Calculated properties

Q: What does rev-vdW-DF2 give for the Al(CH3)Cl–F bond-breaking step Al(CH3)ClF* → Al(CH3)Cl* + F* on Al-terminated D023-ZrAl3(110) (remark: this method puts whole depositions too far uphill)?
A: The reaction energy E_rxn, non-interacting separate adsorbates is 0.26 eV.

Q: What does ωB97M-V/SMD//B3LYP-D4 give for the aqueous cleavage of the Ge-Ge bond of Ge(GeH3)3-GeH3 (a cluster model of germanium) by OH⁻ with N(CH3)4⁺ (3 further explicit waters, etchant at 1 mol/L, its parts already together, direct path with no adduct) (remark: this method missed its lab check)?
A: The Gibbs free energy of the reactant complex relative to the separated reactants at 25 °C is 20.4 kJ/mol, the Gibbs free energy of the intermediate (bond cleaved, new group on the central atom) relative to the separated reactants at 25 °C is 83.7 kJ/mol, the G(TS2) − G(separated reactants) for H transfer at 25 °C is 110.1 kJ/mol and the G_rel of the product complex (25 °C, reference: infinitely separated reactants) is 40.2 kJ/mol.

Q: What does DFT-HSE06 give for a Na interstitial (Na(i)) in cubic Al3InAs4 (space group #215) (an ordered alloy) (remark: a lower state may be missing; this method missed its lab check)?
A: The highest stable charge state is 1 e and the lowest stable charge state is 0.00 e.

Task: estimate the HSE06 on r²SCAN geometries result for an O atom (bonded to 3 In; 3.41 Å from the defect) at an O vacancy (charge 0; the missing O was bonded to 2 In and 2 Zn; nearest metals Zn at 1.8 Å, In at 1.9 Å, Zn at 2.1 Å, In at 2.4 Å and Ga at 3.4 Å) in amorphous In-Ga-Zn oxide (In:Ga:Zn = 4:2:3) (remark: such values missed their lab check; a learned potential made the glass).
Answer: electric quadrupole coupling constant C_Q of the O-17 nucleus 5.58 MHz

Task: estimate the DD-RSH-CAM result for a Ba dopant on a Si site (Ba(Si)) in zircon (ZrSiO4).
Answer: highest stable charge state 3 e and lowest stable charge state -2 e

Task: estimate the r²SCAN+rVV10 result for the reaction N-H* + SiMe2Cl2 → N-SiMe2Cl* + HCl (first ligand exchange) on β-Si3N4(0001) with respective NH2 and NH surface densities of 6.0 and 6.0 nm⁻² (1.50 nm² cell).
Answer: vacuum-referenced highest occupied level of the unreacted slab -4.24 eV and lowest unoccupied eigenvalue of the slab prior to the step (E_vac = 0) -0.54 eV

Task: estimate the r²SCAN+rVV10 result for a single W adatom on the Cu_0.75Ta_0.25 top layer of Cu(100) (remark: not checked against measurements; a lower site may have been missed; the adatom is metastable, as it's lower once it enters or rearranges the surface; it may sink or react before it hops; the adatom is partly embedded, or the surface buckles under it; probably depends on the cell's size; the added element's arrangement is assumed).
Answer: lowest-barrier direction's hop activation energy 0.573 eV

Q: What does r²SCAN-D4//ωB97X-D3(BJ) give for the gas-phase abstraction ScCp2Cl + H → ScCp2 + HCl (remark: the same calculation in ωB97M-V missed its lab check on activation energies; the saddle lies below the separated products)?
A: The ΔH‡ (298 K, doublet path, vs. separated reactants) is 27.7 kJ/mol.

Task: estimate the r²SCAN+rVV10 result for a C atom (in C7H9MgO3; bonded to H, 2 C and Mg) of the adsorbed product of the step O-Mg(EtCp)* + O3 → O-Mg(EtCpO3)* (earlier: Mg(EtCp)2 binds at O-H and loses EtCp as EtCpH) on α-cristobalite SiO2(101) surface with 4.9 single silanol groups per nm² (coverage 0.61 per nm²) (remark: the product may have lower forms).
Answer: length of the C–H bond 1.09 angstrom, length of the shortest carbon–carbon bond 1.44 angstrom, largest bonded C–C distance 1.53 angstrom, length of the C–Mg bond 2.20 angstrom and perpendicular height above the outermost heavy atom of the adsorbate-free substrate 2.4 angstrom

Task: estimate the r²SCAN-D4/SMD//B3LYP-D4 with no outer waters and a literature proton hydration energy result for aqueous [WOF4(OH)]⁻ + e⁻ = [WOF4(OH)]²⁻ (remark: the same calculation in ωB97M-V/SMD missed its lab check; the method's mean absolute error on like measurements is 0.26 V).
Answer: standard reduction potential vs. SHE -1.05 V

Task: estimate the DFT-PBEsol result for a Cu dopant on a C site (Cu(C)) in β-silicon carbide (neutral, 3 unpaired electrons) (remark: its small supercell probably lowers the symmetry; from a small supercell, whose images affect the defect strongly).
Answer: Cu–Si distance to the 4 nearest Si neighbors 2.13 angstrom and Cu–Si bond-stretching force constant (4 nearest Si neighbours) 12.0 eV/Å²

Task: estimate the r²SCAN ΔSCF on r²SCAN+rVV10 geometries result for a C atom (in C4CrO4; bonded to O and Cr) of reacted Cr(CO)6 (split into C4CrO4 (on Rh) and 2 × CO (on Rh)) on bare Rh(111) slab (coverage 1.01 per nm²) (remark: its lab check passed, but had no case like this; other products may be lower).
Answer: C 1s core-level binding energy (CLBE, Fermi-level reference, aligned to one measured peak) 285.31 eV

Task: estimate the rev-vdW-DF2 result for the reaction SiH3Cl* → SiH2Cl* + H* on Si-terminated NiSi2(111) precovered with 9.5 Cl per nm² (1.15 nm² cell) (remark: this method missed its lab check on clean surfaces' barriers; the surface itself rearranges; the layer rearranges into a higher form than its reference, and a lower one may exist; it binds differently on the clean surface).
Answer: ΔE_TS relative to the clean surface (gas-phase reference for both) 1.34 eV

Q: What does DFT-r2SCAN give for a Zn atom (bonded to 5 O; to 4 O without the defect; 3.43 Å from the defect) at interstitial H (charge +1; as a hydroxyl; nearest metals Ga at 2.4 Å, Ga at 2.8 Å, Ga at 2.8 Å, Zn at 2.8 Å and Ga at 2.9 Å) in a-In–Ga–Zn–O with cation ratio In:Ga:Zn = 1:2:1 (remark: such values missed their lab check; a learned potential made the glass; includes a lasting rearrangement of the glass)?
A: The ⁶⁷Zn quadrupolar coupling constant C_Q is 26.8 MHz and the EFG tensor asymmetry is 0.31.

Q: What does DFT-PBEsol give for Cu at the Ir(111)/TaN(0001) coincidence interface with N-terminated WC-type TaN (one solute atom per 1.02 nm², matched at 16:13 surface cells, rotated by 13.9°, TaN strained by 2.7% and 2.7%) (remark: not checked against measurements; an idealized interface, with no sites tried inside the TaN)?
A: The E_seg,min (from a bulk Ir substitutional site, negative if bound) is -1.09 eV.

Task: estimate the ωB97X-D3(BJ) result for the gas-phase abstraction Ir(cod)Cp + OH → Ir(cyclo[CH2CH2CHCHCH2CHCHCH])Cp + H2O (cod: 1,5-cyclooctadiene).
Answer: Ir Hirshfeld charge (first product) 0.19 e, d(O–H) of the new bond in the second product 0.96 angstrom, MBO(O–H) for the new bond in the second product 1.00 and Hirshfeld (stockholder) charge on the second product's O atom -0.33 e

Task: estimate the harmonic transition-state theory on RPBE//rev-vdW-DF2 result for N(CH3)3* dissociating to CH3N(CH2)CH3* + H* on Al/Cu-terminated θ-CuAl2(101).
Answer: base-10 logarithm of the forward reaction rate constant in s⁻¹ at 200 °C -4.2, base-10 logarithm of the forward reaction rate constant in s⁻¹ at 300 °C -1.2, base-10 logarithm of the forward reaction rate constant in s⁻¹ at 400 °C 0.8, lg(k_rev/s⁻¹) at 300 °C, site-normalised, unit coverages 2.9 and log10 γ at 300 °C, γ = reaction probability per gas-surface collision -16.5

Task: estimate the HISS result for C on O's site with added H near the interface of amorphous HfO2 on amorphous InGa3Zn2O8 (0.1 Å into the amorphous HfO2 from interface 1) (remark: one site in one model; a metastable level in HSE06; the glass itself may hold the carrier; includes a wider rearrangement of the stack; its depth differs with its charge; the same calculation in HSE06 missed its lab check).
Answer: (+2/+1) charge transition level above the VBM of amorphous InGa3Zn2O8 3.29 eV

Q: What does rev-vdW-DF2 give for an ordered monolayer of the amine C18H39N (R-NH2 → RNH2*, R = octadecyl) on adsorbate-free Au(111) surface (4.58 molecules per nm², 1 per cell) (remark: this kind of calculation missed its lab check; without the herringbone reconstruction)?
A: The film thickness from the topmost atom of the uncoated substrate to the topmost atom of the monolayer, ignoring hydrogen is 20.0 angstrom.

Task: estimate the r²SCAN+rVV10 result for HBr adsorbed on fluorinated bixbyite In2O3(111), with 10.1 F per nm² (coverage 0.56 per nm², intact) (remark: one of several forms of this termination; at best metastable, as a reacted form is lower in r2SCAN+rVV10).
Answer: adsorbate charge state from Bader charge analysis (net charge, electron gain negative) 0.12 e and change in vacuum level on adsorption -0.27 eV

Task: estimate the DFT-r2SCAN result for a Si vacancy–H complex near the Si3N4/Si(001) interface (1.2 Å into the Si from interface 1) (remark: one site in one model; includes a wider rearrangement of the stack; the carrier is trapped on other atoms nearby; not checked against measurements).
Answer: passivation energy relative to H2 molecules (negative if exothermic) with the Fermi level at Si midgap -1.68 eV

Q: What does r²SCAN+rVV10 give for a Pca2_1 ZrO2 (010) slab in vacuum (6 cation layers) (polar axis c, 2×1 cell, bare, doped with 2 N for O and 1 O vacancy per 54 Å² cell, dopants in the outermost cation layer) (remark: not checked against measurements)?
A: The dopant solution energy referenced to NH3 (taken up) and H2O (released) is 2.607 eV per N and the E_vac offset change vs. undoped film (dopant-side face − far face) is -1.05 eV.

Q: What does rev-vdW-DF2 give for the band of the antisymmetric Ge-H stretch of GeH3 bonded to Si (4 modes per cell) at the reacting site after the step Ge2H6(g) → GeH3* + GeH3* (at two neighbouring top atoms (bare Si and bare Si)) on otherwise hydrogen-covered silicon (111) face (1.2 nm² cell) (remark: the product may have lower forms)?
A: The mean length of the bonds involved in the stretch is 1.542 angstrom.

Task: estimate the RPBE-D3(0) on r²SCAN+rVV10 geometries result for a single Ar atom on a pristine freestanding 1H-WSe2 monolayer (at the transition state for passing through) (remark: bonds of the sheet break open; new bonds form within the sheet).
Answer: total magnetic moment 2 μ_B

Task: estimate the r²SCAN-D4/SMD//B3LYP-D4 result for the aqueous cleavage of the Si-C bond of Si(OSiH3)(OH)2-CH3 (a cluster model of a low-k organosilicate) by HF with H3O⁺ (3 further explicit waters, etchant at 1 mol/L, its parts already together, associative path) (remark: this method missed its lab check; the change with temperature is unreliable).
Answer: log10 k (Eyring, per bond, k in s⁻¹, 80 °C, 1 M preassociated etchant) -10.4

Task: estimate the HISS + one-dimensional multiphonon theory with HSE06 coupling result for Au on Mg's site in MgO (space group Fm-3m) (net spin 1 μB at charge +2 and 2 μB at charge +1) (remark: the spin is unsure; a lower electronic state was found; from an extrapolated curve; other routes probably dominate; such values missed their lab check badly, and real capture can be far faster).
Answer: σ_p (direct multiphonon, 300 K, q = +1) 4.1e-22 cm²

Q: What does HSE06 on r²SCAN geometries give for an O atom (bonded to 2 Ga and 1 Zn; 2.05 Å from the defect) at interstitial H (charge +1; as a hydroxyl; nearest metals Zn at 2.6 Å, In at 2.6 Å, In at 2.7 Å, Zn at 2.9 Å and Ga at 3.2 Å) in amorphous InGaZnO4 generated with a cooling rate of 270 K/ps (remark: such values missed their lab check; a learned potential made the glass; includes a lasting rearrangement of the glass; the sign means little, as η is near 1)?
A: The electric quadrupole coupling constant C_Q of the O-17 nucleus is 4.37 MHz.

Task: estimate the RPBE//r²SCAN+rVV10 result for the etch reaction LaF3(s) + 2 Hacnac(g) → LaF(acnac)2(g) + 2 HF(g) (acnac = 4-iminopent-2-en-2-olate) of bulk LaF3 (space group P-3c1) (remark: only r2SCAN+rVV10 has a lab check's verdict).
Answer: overall reaction energy per removed atom 2.95 eV

Q: What does RPBE//rev-vdW-DF2 give for CN adsorbed on Al/Cu-terminated η2-CuAl(001) (axes b < c < a) (remark: the same calculation in rev-vdW-DF2 missed its lab check)?
A: The formation energy taking CH4(g), NH3(g) and H2(g) as reference states is 2.33 eV.

Task: estimate the transition-state theory on r²SCAN+rVV10 with PBEsol's prefactor result for an isolated Pt adatom at the B-type step (triangular microfacet) on Zr(0001) (remark: this method missed its lab check on barriers; the slab's magnetism may be an artefact).
Answer: Γ_hop per path on the terrace at 25 °C 4.8e+07 s⁻¹, Γ_hop per path on the terrace at 100 °C 4.2e+08 s⁻¹, Γ_hop per path on the terrace at 250 °C 5e+09 s⁻¹ and Γ_hop per path on the terrace at 400 °C 2e+10 s⁻¹

Q: What does r²SCAN molecular dynamics give for one impact of a neutral 15 eV Ar atom on clean Si0.5Ge0.5(100) with the p(2×2) buckled-dimer reconstruction (incident along the normal, aimed at a point 0.1 Å from the highest Si atom, on a line that passes 0.10 Å from Si 0.9 Å below the top and 1.97 Å from Ge 3.1 Å below the top, slab at 0 K, depths below the host's highest atom, negative above it) (remark: one trajectory, not a mean)?
A: The projectile nearest-neighbour distance after 1.3 fs is 3.89 angstrom, the projectile nearest-neighbour distance after 8.9 fs is 3.31 angstrom, the projectile nearest-neighbour distance after 16.6 fs is 2.67 angstrom, the projectile nearest-neighbour distance after 24.6 fs is 2.04 angstrom, the projectile nearest-neighbour distance after 34.1 fs is 1.64 angstrom and the projectile nearest-neighbour distance after 36.2 fs is 1.68 angstrom.

Q: What does harmonic transition-state theory on r²SCAN+rVV10//rev-vdW-DF2 give for the reaction Ru(acac)2(CO)2* → Ru(CH3C(O)CHC(CH2)O)(acac)(CO)2* + H* on Ru(0001) precovered with 13.2 Al per nm² (1.59 nm² cell, acac: acetylacetonate) (remark: the same calculation in rev-vdW-DF2 missed its lab check on clean surfaces' barriers; the surface itself rearranges; the search may have missed a lower arrangement of the layer; may be too fast, as any rise to the separated fragments isn't counted)?
A: The base-10 logarithm of the forward reaction rate constant in s⁻¹ at 200 °C is -2.0, the base-10 logarithm of the forward reaction rate constant in s⁻¹ at 300 °C is 0.8, the base-10 logarithm of the forward reaction rate constant in s⁻¹ at 400 °C is 2.7 and the log10 γ at 300 °C, γ = reaction probability per gas-surface collision is 0.0.